First-principles data

| compound | case | method | remark | ⁶⁷Zn quadrupole coupling C_Q (eQV_zz/h) [MHz] |
|---|---|---|---|---|
| underdense amorphous InGaZnO4 of density 4.75 g/cm³ | Zn atom (bonded to 4 O; 3.97 Å from the defect) at an O vacancy (charge +2; the missing O was bonded to 1 In and 2 Ga; nearest metals In at 2.5 Å, Ga at 2.6 Å, Ga at 2.8 Å, Zn at 3.3 Å and Zn at 3.3 Å) | LAK on r2SCAN geometries | such values missed their lab check; a learned potential made the glass | 26.0 |